m-HfO2, As at the O position, on the O site with 3 Hf neighbours at a mean 2.08 Å, net spin 0 μB at charge +1 and 1 μB at charge 0 | r2SCAN + one-dimensional multiphonon theory with HSE06 coupling (remark: it has rearranged away from the named sites; a lower electronic state was found; one charge is never the lowest (negative U); from an extrapolated curve; near or past the s-wave limit, so it only shows fast capture; depends on where the coupling is taken; such values missed their lab check badly, and real capture can be far faster) | electron-capture cross section of the +1 charge state at 300 K, direct multiphonon process: 1.3e-13 cm²
a-InGaZnO4 (cooling rate 270 K/ps), O atom (bonded to 3 In and 1 Zn; 2.93 Å from the defect) at an O vacancy (charge 0; the missing O was bonded to 1 In, 1 Ga and 1 Zn; nearest metals Ga at 1.6 Å, In at 2.4 Å, Zn at 2.5 Å, Zn at 2.8 Å and In at 3.0 Å) | r²SCAN (remark: such values missed their lab check; a learned potential made the glass; it may ionize in a larger cell) | C_Q(¹⁷O): 1.70 MHz | quadrupolar asymmetry: 0.33
4H-SiC, Rh interstitial, net spin 2 μB at charge +1 and 1 μB at charge 0, in a metastable form at charge 0 | r2SCAN + one-dimensional multiphonon theory with HSE06 coupling (remark: the spin is unsure; the carrier changes its orbital on the way; one vibration describes it poorly; depends on where the coupling is taken; such values missed their lab check badly, and real capture can be far faster) | σ_p(T = 300 K) for direct multiphonon capture of a hole at a defect of charge 0: 2.9e-17 cm²
Si(100)-(2×1), with one F on each dimer atom, one impact of a neutral 15 eV Ar atom, incident along the normal, aimed at a point 0.1 Å from the highest atom, which is F, on a line that passes 0.11 Å from F 1.5 Å above the top and 0.60 Å from Si at the top, slab at 0 K, at the moment of the greatest force on the projectile | r2SCAN molecular dynamics (remark: the total energy wasn't well conserved; one trajectory, not a mean) | kinetic energy (KE) of the impinging particle: 6.12 eV
amorphous SiO2 with 4.1 OH per nm², bis(ethylcyclopentadienyl)ruthenium adsorbed on a full inhibitor layer of acetylacetone (enol) (bound by Hacac → C5H7O2* + H*; 0.7 per nm²), 1.45 nm² cell | ωB97M-V//r2SCAN+rVV10 (remark: not checked against measurements; one patch of a glass that a learned potential made; the slab has a lower form) | non-dissociative adsorption energy (negative if bound): -1.12 eV
step H2* + F* → HF* + H* on the (111) facet of Mo | r2SCAN+rVV10//rev-vdW-DF2 (remark: not checked against measurements) | energy change of the surface reaction, each species adsorbed on its own: 0.54 eV
NiAl (Pm-3m, #221), under a constant hydrostatic pressure of 8 GPa, in tension along [100], other stresses relaxed, stress and strain counted from the hydrostatic state | r²SCAN | relative change in volume ΔV/V_0 under 1% tensile strain: 0.2 % | relative change in volume ΔV/V_0 under 2.5% tensile strain: 0.5 % | relative change in volume ΔV/V_0 under 5% tensile strain: 1.0 % | relative change in volume ΔV/V_0 under 7.5% tensile strain: 1.3 % | relative change in volume ΔV/V_0 under 10% tensile strain: 1.7 % | relative change in volume ΔV/V_0 under 12.5% tensile strain: 2.1 %
Ru (Fm-3m, #225), In substituting for Ru at an intrinsic stacking fault (ISF) on (111), relative to its site in the bulk | RPBE on rescaled r2SCAN geometries (VASP) (remark: not checked against measurements; the reference site may not be converged) | segregation energy in a hexagonally stacked layer 1.1 Å from the fault centre: 0.731 eV | relative energy of the site with local cubic stacking at a distance of 3.2 Å from the middle of the fault: 0.182 eV | relative energy of the site with local cubic stacking at a distance of 5.4 Å from the middle of the fault: -0.085 eV